Relaxed structures from a DFT study of these cases:
- a 2-atom Ag cluster on bare RuO2(110)
- a single Ag adatom on bare RuO2(110)
- a 3-atom Ag cluster on bare RuO2(110)
- a 4-atom Ag cluster on bare RuO2(110)
- a 5-atom Ag cluster on bare RuO2(110)
- a 6-atom Ag cluster on bare RuO2(110)

They can include metastable forms and reference structures, such as a clean host or a free molecule. Learned potentials proposed many of the starting structures, and made any amorphous part.

A slab (Ag4O72Ru36, net moment 2.8 μB), relaxed in PBEsol with the first 36 atoms held:
112
Lattice="11.253 0 0 -4.1649 10.4539 0 0 0 27.3" pbc="T T F"
O 0 0 2
O 8.684 1.742 2
O 6.114 3.484 2
O 3.544 5.227 2
O 0.975 6.969 2
O -1.595 8.711 2
O 2.367 0.725 3.229
Ru 4.342 0.871 3.229
Ru 9.968 0.871 3.229
O 6.316 1.017 3.229
O -0.202 2.467 3.229
Ru 1.772 2.613 3.229
Ru 7.399 2.613 3.229
O 3.747 2.759 3.229
O 8.481 4.21 3.229
Ru -0.797 4.356 3.229
Ru 4.829 4.356 3.229
O 1.177 4.502 3.229
O 5.912 5.952 3.229
Ru 2.259 6.098 3.229
Ru 7.886 6.098 3.229
O -1.393 6.244 3.229
O 3.342 7.694 3.229
Ru -0.31 7.84 3.229
Ru 5.316 7.84 3.229
O 7.291 7.986 3.229
O 0.772 9.437 3.229
Ru -2.88 9.582 3.229
Ru 2.747 9.582 3.229
O 4.721 9.728 3.229
O 0 0 4.457
O 8.684 1.742 4.457
O 6.114 3.484 4.457
O 3.544 5.227 4.457
O 0.975 6.969 4.457
O -1.595 8.711 4.457
O 4.344 0.873 5.11
O 1.777 2.616 5.108
O -0.799 4.349 5.107
O 7.882 6.098 5.108
O 5.312 7.841 5.109
O 2.748 9.584 5.11
Ru 5.628 0.001 6.318
Ru 3.059 1.744 6.316
Ru 0.488 3.483 6.314
Ru 9.167 5.225 6.315
Ru 6.6 6.967 6.316
Ru 4.032 8.714 6.318
O 1.97 0.139 6.369
O 6.719 1.604 6.374
Ru 8.689 1.74 6.395
O -0.596 1.875 6.376
O 4.145 3.351 6.376
Ru 6.115 3.483 6.402
O 8.082 3.62 6.375
O 1.571 5.093 6.374
Ru 3.54 5.23 6.398
O 5.512 5.362 6.38
O -0.996 6.831 6.372
Ru 0.972 6.972 6.402
O 2.941 7.109 6.372
O 7.689 8.572 6.368
Ru -1.598 8.712 6.388
O 0.372 8.851 6.37
O 5.126 10.315 6.378
Ru -4.16 10.451 6.408
O 4.349 0.877 7.536
O 1.776 2.611 7.535
O -0.799 4.35 7.518
O 7.884 6.1 7.526
O 5.317 7.847 7.534
O 2.744 9.584 7.539
O 8.708 1.732 8.32
O 6.098 3.485 8.332
O 3.519 5.24 8.32
O 0.99 6.977 8.328
O -1.603 8.717 8.306
O -4.149 10.441 8.344
Ru 4.355 0.878 9.4
Ru 1.789 2.604 9.405
Ru -0.779 4.359 9.406
Ru 7.874 6.1 9.426
Ru 5.31 7.855 9.4
Ru 2.742 9.592 9.408
O -0.167 2.49 9.549
O 3.744 2.739 9.55
O 8.493 4.223 9.459
O -1.399 6.225 9.507
O 2.408 0.734 9.577
Ru 9.978 0.884 9.607
O 6.322 1.009 9.563
Ru 7.42 2.609 9.567
Ru 4.815 4.362 9.58
O 1.168 4.468 9.575
O 5.909 5.985 9.55
Ru 2.253 6.104 9.611
O 3.356 7.732 9.559
Ru -0.33 7.873 9.588
O 7.268 7.964 9.57
O 0.777 9.471 9.557
Ru -2.848 9.551 9.628
O 4.695 9.724 9.571
O 0.025 0.007 10.644
O 3.549 5.245 10.693
O 0.954 6.984 10.664
O 8.788 1.878 10.827
O 6.153 3.563 10.762
O -1.647 8.591 10.899
Ag 9.453 3.621 11.948
Ag -2.093 6.735 11.929
Ag 7.116 4.992 12.007
Ag 8.887 5.181 14.037

A slab (Ag4O72Ru36, net moment 9.5 μB), relaxed in r2SCAN+rVV10 with the first 36 atoms held:
112
Lattice="11.253 0 0 -4.1649 10.4539 0 0 0 27.3" pbc="T T F"
O 0 0 2
O 8.684 1.742 2
O 6.114 3.484 2
O 3.544 5.227 2
O 0.975 6.969 2
O -1.595 8.711 2
O 2.367 0.725 3.229
Ru 4.342 0.871 3.229
Ru 9.968 0.871 3.229
O 6.316 1.017 3.229
O -0.202 2.467 3.229
Ru 1.772 2.613 3.229
Ru 7.399 2.613 3.229
O 3.747 2.759 3.229
O 8.481 4.21 3.229
Ru -0.797 4.356 3.229
Ru 4.829 4.356 3.229
O 1.177 4.502 3.229
O 5.912 5.952 3.229
Ru 2.259 6.098 3.229
Ru 7.886 6.098 3.229
O -1.393 6.244 3.229
O 3.342 7.694 3.229
Ru -0.31 7.84 3.229
Ru 5.316 7.84 3.229
O 7.291 7.986 3.229
O 0.772 9.437 3.229
Ru -2.88 9.582 3.229
Ru 2.747 9.582 3.229
O 4.721 9.728 3.229
O 0 0 4.457
O 8.684 1.742 4.457
O 6.114 3.484 4.457
O 3.544 5.227 4.457
O 0.975 6.969 4.457
O -1.595 8.711 4.457
O 4.344 0.869 5.101
O 1.77 2.615 5.101
O -0.798 4.357 5.1
O 7.885 6.099 5.102
O 5.317 7.84 5.102
O 2.748 9.582 5.1
Ru 5.623 0.002 6.326
Ru 3.057 1.742 6.335
Ru 0.491 3.482 6.326
Ru -2.082 5.226 6.327
Ru 6.601 6.969 6.331
Ru 4.031 8.712 6.327
Ru 11.25 0.001 6.419
O 1.974 0.144 6.387
O 6.71 1.596 6.376
Ru 8.684 1.742 6.404
O -0.595 1.888 6.376
O 4.141 3.34 6.388
Ru 6.117 3.483 6.419
O 8.091 3.63 6.376
O 1.57 5.081 6.376
Ru 3.542 5.23 6.419
O 5.519 5.372 6.389
O -0.998 6.821 6.376
Ru 0.975 6.969 6.404
O 2.948 7.117 6.376
O 7.684 8.566 6.389
Ru -1.593 8.708 6.419
O 0.38 8.857 6.376
O 5.111 10.308 6.376
O 4.343 0.871 7.557
O 1.772 2.614 7.558
O -0.796 4.355 7.568
O 7.887 6.097 7.569
O 5.315 7.841 7.57
O 2.745 9.583 7.568
O 8.684 1.742 8.34
O 0.975 6.969 8.34
O 11.217 0.01 8.353
O 6.15 3.474 8.353
O 3.522 5.256 8.353
O -1.573 8.682 8.353
Ru -0.801 4.358 9.42
Ru 7.884 6.1 9.424
Ru 5.319 7.839 9.424
Ru 2.75 9.58 9.42
O 2.371 0.731 9.48
Ru 4.355 0.862 9.453
Ru 1.759 2.622 9.453
O 3.743 2.754 9.48
O 8.497 4.235 9.619
Ru 4.83 4.357 9.574
O 5.917 5.959 9.607
O -1.41 6.22 9.619
O 3.36 7.718 9.619
O 7.286 7.979 9.607
Ru -2.881 9.581 9.574
O 4.705 9.703 9.619
Ru 9.942 0.881 9.671
O 6.319 0.995 9.653
O -0.204 2.489 9.654
Ru 7.425 2.603 9.67
O 1.156 4.496 9.654
Ru 2.24 6.118 9.671
Ru -0.29 7.82 9.67
O 0.794 9.442 9.653
O 11.233 0.037 10.823
O 8.684 1.742 10.83
O 6.134 3.447 10.823
O 3.502 5.232 10.823
O 0.975 6.969 10.83
O -1.553 8.707 10.823
Ag 1.198 1.429 12.02
Ag 4.918 2.054 12.02
Ag 2.662 3.584 12.02
Ag -0.711 10.354 12.02

A slab (Ag4O72Ru36, net moment 4.3 μB), relaxed in RPBE with the first 36 atoms held:
112
Lattice="11.253 0 0 -4.1649 10.4539 0 0 0 27.3" pbc="T T F"
O 0 0 2
O 8.684 1.742 2
O 6.114 3.484 2
O 3.544 5.227 2
O 0.975 6.969 2
O -1.595 8.711 2
O 2.367 0.725 3.229
Ru 4.342 0.871 3.229
Ru 9.968 0.871 3.229
O 6.316 1.017 3.229
O -0.202 2.467 3.229
Ru 1.772 2.613 3.229
Ru 7.399 2.613 3.229
O 3.747 2.759 3.229
O 8.481 4.21 3.229
Ru -0.797 4.356 3.229
Ru 4.829 4.356 3.229
O 1.177 4.502 3.229
O 5.912 5.952 3.229
Ru 2.259 6.098 3.229
Ru 7.886 6.098 3.229
O -1.393 6.244 3.229
O 3.342 7.694 3.229
Ru -0.31 7.84 3.229
Ru 5.316 7.84 3.229
O 7.291 7.986 3.229
O 0.772 9.437 3.229
Ru -2.88 9.582 3.229
Ru 2.747 9.582 3.229
O 4.721 9.728 3.229
O 0 0 4.457
O 8.684 1.742 4.457
O 6.114 3.484 4.457
O 3.544 5.227 4.457
O 0.975 6.969 4.457
O -1.595 8.711 4.457
O 4.342 0.871 5.149
O -0.791 4.352 5.148
O 7.886 6.098 5.142
O 5.311 7.844 5.147
O 2.748 9.581 5.15
O 1.769 2.616 5.152
Ru 5.623 0.002 6.395
O 1.97 0.144 6.439
O 6.714 1.597 6.431
Ru 3.054 1.744 6.405
O 4.139 3.343 6.439
Ru 0.493 3.481 6.405
Ru 6.117 3.481 6.444
O 8.09 3.623 6.427
Ru -2.08 5.225 6.384
O 5.515 5.37 6.434
O -0.993 6.824 6.427
Ru 6.598 6.971 6.387
O 7.684 8.57 6.434
Ru -1.591 8.71 6.444
Ru 4.03 8.713 6.4
O 0.38 8.852 6.431
Ru 8.682 1.744 6.483
O -0.598 1.878 6.461
O 1.578 5.088 6.462
Ru 3.548 5.225 6.487
Ru 0.973 6.97 6.482
O 2.943 7.105 6.459
O 5.12 10.317 6.459
Ru -4.161 10.451 6.486
O 7.884 6.099 7.645
O 4.339 0.873 7.662
O 1.776 2.611 7.67
O -0.805 4.361 7.654
O 5.32 7.838 7.659
O 2.744 9.585 7.66
O 6.125 3.477 8.391
O -1.584 8.704 8.391
O 8.669 1.753 8.453
O 3.546 5.232 8.47
O 0.959 6.978 8.453
O 7.084 10.45 8.47
Ru 7.873 6.107 9.53
Ru 4.345 0.869 9.596
Ru 1.767 2.617 9.627
Ru -0.818 4.37 9.553
Ru 5.325 7.834 9.558
Ru 2.744 9.584 9.562
O 2.383 0.731 9.688
Ru 9.955 0.88 9.742
O 6.297 1.001 9.749
O -0.206 2.504 9.725
O 3.747 2.743 9.687
O 8.471 4.251 9.739
O 1.141 4.491 9.725
O 5.923 5.956 9.736
Ru 2.246 6.107 9.742
O -1.435 6.238 9.738
O 3.361 7.718 9.718
O 7.291 7.973 9.736
O 0.779 9.46 9.749
O 4.706 9.702 9.718
Ru 7.317 2.668 9.803
Ru 4.889 4.308 9.77
Ru -0.392 7.896 9.802
Ru -2.814 9.545 9.771
O 8.641 1.769 10.829
O 0.934 6.998 10.829
O 0.048 0.02 10.946
O 3.543 5.175 10.945
O 6.105 3.469 11.163
O -1.585 8.725 11.162
Ag 1.123 1.441 12.36
Ag 2.621 3.652 12.36
Ag 4.956 2.056 12.479
Ag -0.697 10.314 12.478

A slab (Ag4O72Ru36, net moment 9.5 μB), relaxed in r2SCAN+rVV10 with the first 36 atoms held:
112
Lattice="11.253 0 0 -4.1649 10.4539 0 0 0 27.3" pbc="T T F"
O 0 0 2
O 8.684 1.742 2
O 6.114 3.484 2
O 3.544 5.227 2
O 0.975 6.969 2
O -1.595 8.711 2
O 2.367 0.725 3.229
Ru 4.342 0.871 3.229
Ru 9.968 0.871 3.229
O 6.316 1.017 3.229
O -0.202 2.467 3.229
Ru 1.772 2.613 3.229
Ru 7.399 2.613 3.229
O 3.747 2.759 3.229
O 8.481 4.21 3.229
Ru -0.797 4.356 3.229
Ru 4.829 4.356 3.229
O 1.177 4.502 3.229
O 5.912 5.952 3.229
Ru 2.259 6.098 3.229
Ru 7.886 6.098 3.229
O -1.393 6.244 3.229
O 3.342 7.694 3.229
Ru -0.31 7.84 3.229
Ru 5.316 7.84 3.229
O 7.291 7.986 3.229
O 0.772 9.437 3.229
Ru -2.88 9.582 3.229
Ru 2.747 9.582 3.229
O 4.721 9.728 3.229
O 0 0 4.457
O 8.684 1.742 4.457
O 6.114 3.484 4.457
O 3.544 5.227 4.457
O 0.975 6.969 4.457
O -1.595 8.711 4.457
O 4.34 0.872 5.101
O 1.772 2.614 5.103
O -0.796 4.357 5.103
O 7.889 6.099 5.101
O 5.321 7.841 5.1
O 2.744 9.583 5.099
Ru 5.625 0 6.324
Ru 3.057 1.742 6.329
Ru 0.488 3.486 6.33
Ru -2.081 5.229 6.329
Ru 6.603 6.972 6.328
Ru 4.032 8.709 6.329
Ru 0.001 0.001 6.423
O 1.976 0.146 6.383
O 6.709 1.597 6.379
Ru 8.68 1.745 6.415
O -0.597 1.89 6.386
O 4.143 3.337 6.379
Ru 6.116 3.486 6.412
O 8.088 3.634 6.377
O 1.572 5.081 6.385
Ru 3.548 5.225 6.417
O 5.521 5.374 6.379
O -1 6.826 6.384
Ru 0.975 6.97 6.418
O 2.951 7.112 6.384
O 7.685 8.568 6.386
Ru -1.594 8.713 6.419
O 0.379 8.857 6.38
O 5.113 10.31 6.388
O 2.744 9.577 7.549
O 4.341 0.872 7.571
O 1.774 2.617 7.569
O -0.796 4.358 7.57
O 7.888 6.101 7.572
O 5.317 7.843 7.554
O 8.671 1.765 8.348
O 6.12 3.488 8.346
O 3.566 5.205 8.348
O 0.957 6.978 8.346
O 0.015 0.006 8.354
O -1.591 8.718 8.358
Ru 4.338 0.88 9.425
Ru 1.774 2.622 9.423
Ru -0.788 4.362 9.425
Ru 7.904 6.103 9.427
Ru 5.335 7.838 9.433
Ru 2.74 9.611 9.416
O 3.353 7.71 9.507
O 4.705 9.73 9.546
O 2.372 0.754 9.622
Ru 9.963 0.9 9.607
O 6.302 1.013 9.64
O -0.186 2.489 9.614
O 3.731 2.745 9.616
O 8.507 4.236 9.629
O 1.179 4.506 9.615
O 5.938 5.966 9.646
Ru 2.264 6.103 9.584
O -1.386 6.228 9.626
O 7.297 7.973 9.63
O 0.781 9.464 9.643
Ru 7.396 2.628 9.681
Ru 4.845 4.34 9.655
Ru -0.303 7.847 9.668
Ru -2.868 9.581 9.651
O 8.668 1.744 10.777
O 6.116 3.497 10.812
O 3.602 5.236 10.845
O -1.581 8.715 10.78
O 7.043 10.409 10.832
O 1.016 7.057 10.866
Ag 4.583 6.733 12.043
Ag 2.356 8.326 12.007
Ag 5.593 9.253 11.963
Ag 4.108 8.524 14.015

A slab (Ag4O72Ru36, net moment 4.5 μB), relaxed in RPBE with the first 36 atoms held:
112
Lattice="11.253 0 0 -4.1649 10.4539 0 0 0 27.3" pbc="T T F"
O 0 0 2
O 8.684 1.742 2
O 6.114 3.484 2
O 3.544 5.227 2
O 0.975 6.969 2
O -1.595 8.711 2
O 2.367 0.725 3.229
Ru 4.342 0.871 3.229
Ru 9.968 0.871 3.229
O 6.316 1.017 3.229
O -0.202 2.467 3.229
Ru 1.772 2.613 3.229
Ru 7.399 2.613 3.229
O 3.747 2.759 3.229
O 8.481 4.21 3.229
Ru -0.797 4.356 3.229
Ru 4.829 4.356 3.229
O 1.177 4.502 3.229
O 5.912 5.952 3.229
Ru 2.259 6.098 3.229
Ru 7.886 6.098 3.229
O -1.393 6.244 3.229
O 3.342 7.694 3.229
Ru -0.31 7.84 3.229
Ru 5.316 7.84 3.229
O 7.291 7.986 3.229
O 0.772 9.437 3.229
Ru -2.88 9.582 3.229
Ru 2.747 9.582 3.229
O 4.721 9.728 3.229
O 0 0 4.457
O 8.684 1.742 4.457
O 6.114 3.484 4.457
O 3.544 5.227 4.457
O 0.975 6.969 4.457
O -1.595 8.711 4.457
O 4.345 0.868 5.147
O 1.772 2.615 5.144
O -0.8 4.36 5.148
O 7.89 6.098 5.148
O 5.317 7.839 5.146
O 2.741 9.581 5.148
O 1.973 0.142 6.434
Ru 3.059 1.741 6.387
O -0.598 1.886 6.435
O 4.147 3.339 6.431
Ru 0.486 3.487 6.389
O 1.573 5.086 6.437
Ru -2.082 5.229 6.401
Ru 3.55 5.225 6.449
O 5.521 5.367 6.435
Ru 6.602 6.971 6.392
O 2.946 7.111 6.442
O 7.687 8.569 6.435
Ru 4.03 8.71 6.396
O 5.114 10.313 6.439
Ru 1.461 10.452 6.399
Ru 0 0 6.451
O 6.716 1.602 6.455
Ru 8.687 1.741 6.48
Ru 6.114 3.484 6.484
O 8.083 3.623 6.455
O -0.993 6.833 6.463
Ru 0.979 6.966 6.491
Ru -1.599 8.715 6.485
O 0.374 8.847 6.465
O 4.336 0.877 7.66
O 1.774 2.618 7.651
O -0.792 4.354 7.663
O 7.886 6.101 7.66
O 5.316 7.843 7.655
O 2.749 9.579 7.655
O 0 0 8.404
O 3.56 5.218 8.395
O 8.685 1.749 8.454
O 6.11 3.478 8.454
O 0.976 6.964 8.473
O -1.614 8.725 8.459
Ru 1.767 2.623 9.539
Ru 4.322 0.887 9.561
Ru -0.783 4.351 9.566
Ru 7.888 6.101 9.561
Ru 5.32 7.837 9.577
Ru 2.743 9.588 9.572
O 2.355 0.764 9.747
O 6.289 0.994 9.739
O -0.176 2.476 9.742
O 3.71 2.757 9.748
O 8.507 4.236 9.722
O 1.183 4.491 9.748
O 5.922 5.973 9.742
O -1.4 6.22 9.725
O 3.359 7.702 9.689
Ru -0.325 7.854 9.745
O 7.274 7.973 9.748
O 0.773 9.472 9.722
O 4.708 9.71 9.717
Ru 10.02 0.834 9.782
Ru 7.403 2.613 9.759
Ru 4.772 4.398 9.796
Ru 2.329 6.062 9.769
Ru -2.953 9.627 9.801
O 6.094 3.51 10.849
O -1.624 8.741 10.848
O 8.709 1.724 10.87
O 1.036 7.023 10.958
O 3.594 5.26 11.162
O 7.041 10.41 11.178
Ag 2.125 8.296 12.418
Ag 5.754 9.158 12.439
Ag 4.464 6.731 12.529
Ag 3.952 8.668 14.455

A slab (Ag5O72Ru36, net moment 3.3 μB), relaxed in PBEsol with the first 36 atoms held:
113
Lattice="11.253 0 0 -4.1649 10.4539 0 0 0 27.3" pbc="T T F"
O 0 0 2
O 8.684 1.742 2
O 6.114 3.484 2
O 3.544 5.227 2
O 0.975 6.969 2
O -1.595 8.711 2
O 2.367 0.725 3.229
Ru 4.342 0.871 3.229
Ru 9.968 0.871 3.229
O 6.316 1.017 3.229
O -0.202 2.467 3.229
Ru 1.772 2.613 3.229
Ru 7.399 2.613 3.229
O 3.747 2.759 3.229
O 8.481 4.21 3.229
Ru -0.797 4.356 3.229
Ru 4.829 4.356 3.229
O 1.177 4.502 3.229
O 5.912 5.952 3.229
Ru 2.259 6.098 3.229
Ru 7.886 6.098 3.229
O -1.393 6.244 3.229
O 3.342 7.694 3.229
Ru -0.31 7.84 3.229
Ru 5.316 7.84 3.229
O 7.291 7.986 3.229
O 0.772 9.437 3.229
Ru -2.88 9.582 3.229
Ru 2.747 9.582 3.229
O 4.721 9.728 3.229
O 0 0 4.457
O 8.684 1.742 4.457
O 6.114 3.484 4.457
O 3.544 5.227 4.457
O 0.975 6.969 4.457
O -1.595 8.711 4.457
O 4.35 0.865 5.11
O 1.773 2.61 5.107
O -0.809 4.351 5.107
O 7.879 6.1 5.108
O 5.316 7.841 5.11
O 2.751 9.584 5.112
Ru 5.629 0.003 6.323
Ru 3.067 1.736 6.315
Ru 0.481 3.481 6.305
Ru 9.164 5.227 6.314
Ru 6.598 6.97 6.319
Ru 4.034 8.711 6.321
O 1.972 0.134 6.376
O 6.711 1.61 6.381
Ru 8.679 1.743 6.404
O -0.602 1.873 6.383
O 4.147 3.346 6.372
Ru 6.112 3.487 6.421
O 8.077 3.622 6.382
O 1.57 5.088 6.361
Ru 3.54 5.226 6.384
O 5.512 5.364 6.378
O -0.992 6.828 6.364
Ru 0.974 6.968 6.399
O 2.94 7.108 6.368
O 7.692 8.571 6.367
Ru -1.59 8.707 6.385
O 0.377 8.848 6.369
O 5.12 10.317 6.379
Ru -4.162 10.449 6.408
O 4.361 0.874 7.545
O 1.78 2.608 7.497
O -0.817 4.365 7.517
O 7.88 6.097 7.537
O 5.32 7.845 7.543
O 2.749 9.58 7.538
O 8.657 1.741 8.332
O 3.541 5.242 8.293
O 0.973 6.976 8.328
O -1.586 8.684 8.299
O 7.07 10.415 8.341
O 6.114 3.475 8.371
O 2.376 0.731 9.443
O -0.204 2.473 9.4
Ru 1.755 2.614 9.383
Ru -0.807 4.356 9.406
O 1.154 4.494 9.447
Ru 7.869 6.092 9.403
Ru 5.323 7.842 9.41
Ru 2.751 9.578 9.405
Ru 4.341 0.87 9.468
O 3.713 2.756 9.467
Ru 9.96 0.879 9.573
O 6.32 0.98 9.602
Ru 7.402 2.601 9.638
O 8.476 4.234 9.56
Ru 4.778 4.376 9.591
O 5.905 5.968 9.572
Ru 2.283 6.09 9.581
O -1.43 6.213 9.57
O 3.37 7.712 9.564
Ru -0.332 7.832 9.597
O 7.289 7.964 9.569
O 0.792 9.448 9.558
Ru -2.846 9.559 9.567
O 4.707 9.717 9.583
O 0.968 6.943 10.633
O 0.077 0.07 10.706
O 6.011 3.413 10.734
O 8.818 1.886 10.825
O -1.56 8.718 10.844
O 3.458 5.16 10.87
Ag -0.695 2.973 11.915
Ag 1.905 3.969 11.944
Ag 1.517 1.369 11.979
Ag 4.299 2.306 11.951
Ag -0.48 10.211 11.991

A slab (Ag5O72Ru36, net moment 2.6 μB), relaxed in PBEsol with the first 36 atoms held:
113
Lattice="11.253 0 0 -4.1649 10.4539 0 0 0 27.3" pbc="T T F"
O 0 0 2
O 8.684 1.742 2
O 6.114 3.484 2
O 3.544 5.227 2
O 0.975 6.969 2
O -1.595 8.711 2
O 2.367 0.725 3.229
Ru 4.342 0.871 3.229
Ru 9.968 0.871 3.229
O 6.316 1.017 3.229
O -0.202 2.467 3.229
Ru 1.772 2.613 3.229
Ru 7.399 2.613 3.229
O 3.747 2.759 3.229
O 8.481 4.21 3.229
Ru -0.797 4.356 3.229
Ru 4.829 4.356 3.229
O 1.177 4.502 3.229
O 5.912 5.952 3.229
Ru 2.259 6.098 3.229
Ru 7.886 6.098 3.229
O -1.393 6.244 3.229
O 3.342 7.694 3.229
Ru -0.31 7.84 3.229
Ru 5.316 7.84 3.229
O 7.291 7.986 3.229
O 0.772 9.437 3.229
Ru -2.88 9.582 3.229
Ru 2.747 9.582 3.229
O 4.721 9.728 3.229
O 0 0 4.457
O 8.684 1.742 4.457
O 6.114 3.484 4.457
O 3.544 5.227 4.457
O 0.975 6.969 4.457
O -1.595 8.711 4.457
O 4.34 0.874 5.111
O 1.776 2.618 5.111
O -0.793 4.356 5.111
O 7.891 6.095 5.109
O 5.315 7.838 5.11
O 2.741 9.586 5.109
Ru 5.627 -0.001 6.321
Ru 3.057 1.746 6.321
Ru 0.492 3.486 6.32
Ru -2.083 5.228 6.321
Ru 6.609 6.963 6.313
Ru 4.022 8.716 6.313
Ru 0 0.001 6.397
O 1.969 0.139 6.37
O 6.716 1.602 6.37
Ru 8.685 1.744 6.389
O -0.6 1.882 6.368
O 4.152 3.347 6.379
Ru 6.12 3.479 6.409
O 8.084 3.623 6.37
O 1.574 5.095 6.378
Ru 3.546 5.228 6.391
O 5.518 5.358 6.377
O -0.997 6.833 6.371
Ru 0.968 6.972 6.409
O 2.937 7.108 6.377
O 7.69 8.576 6.373
Ru -1.594 8.713 6.392
O 0.374 8.85 6.371
O 5.12 10.317 6.37
O 4.346 0.872 7.533
O 1.772 2.613 7.545
O -0.797 4.361 7.532
O 7.903 6.084 7.547
O 5.317 7.842 7.49
O 2.727 9.591 7.548
O 0.021 0.033 8.319
O 8.685 1.754 8.307
O 6.131 3.463 8.346
O 3.527 5.2 8.306
O 0.95 6.975 8.345
O -1.583 8.717 8.314
Ru 4.354 0.866 9.396
Ru 1.771 2.612 9.417
Ru -0.805 4.365 9.394
O 5.899 5.971 9.428
O 3.364 7.689 9.431
Ru 5.316 7.839 9.369
O 7.271 7.982 9.438
O 4.725 9.709 9.439
Ru 7.874 6.099 9.463
Ru 2.754 9.572 9.465
O 2.398 0.744 9.564
Ru 9.953 0.888 9.574
O 6.31 0.998 9.576
O -0.197 2.503 9.562
Ru 7.433 2.59 9.62
O 3.734 2.73 9.557
O 8.504 4.218 9.581
Ru 4.819 4.349 9.563
O 1.156 4.479 9.557
Ru 2.26 6.085 9.564
O -1.407 6.23 9.577
Ru -0.34 7.859 9.621
O 0.771 9.46 9.583
Ru -2.864 9.579 9.574
O 11.248 -0.001 10.626
O 6.157 3.557 10.748
O 3.559 5.247 10.692
O 1.03 7.033 10.752
O 8.659 1.645 10.864
O -1.678 8.648 10.853
Ag 6.563 5.383 11.942
Ag 2.551 8.107 11.947
Ag 8.036 7.539 11.97
Ag 4.007 10.27 11.975
Ag 5.288 7.822 12.205

A slab (Ag5O72Ru36, net moment 3.4 μB), relaxed in PBEsol with the first 36 atoms held:
113
Lattice="11.253 0 0 -4.1649 10.4539 0 0 0 27.3" pbc="T T F"
O 0 0 2
O 8.684 1.742 2
O 6.114 3.484 2
O 3.544 5.227 2
O 0.975 6.969 2
O -1.595 8.711 2
O 2.367 0.725 3.229
Ru 4.342 0.871 3.229
Ru 9.968 0.871 3.229
O 6.316 1.017 3.229
O -0.202 2.467 3.229
Ru 1.772 2.613 3.229
Ru 7.399 2.613 3.229
O 3.747 2.759 3.229
O 8.481 4.21 3.229
Ru -0.797 4.356 3.229
Ru 4.829 4.356 3.229
O 1.177 4.502 3.229
O 5.912 5.952 3.229
Ru 2.259 6.098 3.229
Ru 7.886 6.098 3.229
O -1.393 6.244 3.229
O 3.342 7.694 3.229
Ru -0.31 7.84 3.229
Ru 5.316 7.84 3.229
O 7.291 7.986 3.229
O 0.772 9.437 3.229
Ru -2.88 9.582 3.229
Ru 2.747 9.582 3.229
O 4.721 9.728 3.229
O 0 0 4.457
O 8.684 1.742 4.457
O 6.114 3.484 4.457
O 3.544 5.227 4.457
O 0.975 6.969 4.457
O -1.595 8.711 4.457
O 4.341 0.872 5.112
O 1.772 2.613 5.11
O -0.797 4.356 5.108
O 7.886 6.098 5.108
O 5.316 7.84 5.11
O 2.748 9.582 5.112
Ru 5.627 0 6.328
Ru 3.061 1.74 6.319
Ru 0.487 3.485 6.315
Ru -2.082 5.227 6.315
Ru 6.602 6.969 6.315
Ru 4.028 8.714 6.319
Ru 0 0 6.402
O 1.97 0.136 6.375
O 6.715 1.604 6.376
Ru 8.683 1.742 6.396
O -0.6 1.878 6.374
O 4.147 3.346 6.376
Ru 6.114 3.483 6.396
O 8.083 3.623 6.371
O 1.578 5.09 6.374
Ru 3.545 5.227 6.402
O 5.511 5.364 6.373
O -0.994 6.831 6.371
Ru 0.975 6.97 6.396
O 2.942 7.107 6.376
O 7.689 8.576 6.373
Ru -1.594 8.712 6.396
O 0.374 8.849 6.376
O 5.119 10.318 6.376
O 4.347 0.867 7.538
O 1.769 2.616 7.529
O -0.8 4.357 7.534
O 7.889 6.096 7.534
O 5.32 7.838 7.529
O 2.741 9.586 7.538
O 0.001 0 8.329
O 8.698 1.736 8.317
O 6.102 3.496 8.316
O 3.545 5.227 8.329
O 0.986 6.958 8.317
O -1.61 8.718 8.316
Ru 1.761 2.621 9.396
Ru -0.809 4.364 9.401
Ru 7.898 6.09 9.401
Ru 5.328 7.833 9.396
Ru 4.334 0.877 9.456
O 6.308 1.004 9.511
O 0.781 9.45 9.511
Ru 2.755 9.577 9.456
O 2.371 0.758 9.558
Ru 9.961 0.88 9.593
O -0.198 2.504 9.557
Ru 7.398 2.612 9.573
O 3.718 2.744 9.558
O 8.486 4.216 9.556
Ru 4.841 4.351 9.594
O 1.145 4.485 9.557
O 5.944 5.969 9.557
Ru 2.248 6.102 9.593
O -1.397 6.237 9.556
O 3.372 7.709 9.558
Ru -0.309 7.842 9.573
O 7.288 7.95 9.557
Ru -2.871 9.573 9.594
O 4.718 9.696 9.558
O 0 -0.001 10.634
O 3.544 5.227 10.634
O 8.648 1.681 10.809
O 6.071 3.429 10.81
O 1.019 7.026 10.809
O -1.559 8.773 10.811
Ag 7.571 0.28 12.007
Ag 5.166 1.91 12.007
Ag 1.921 8.544 12.007
Ag -0.483 10.174 12.008
Ag 5.627 0 13.842
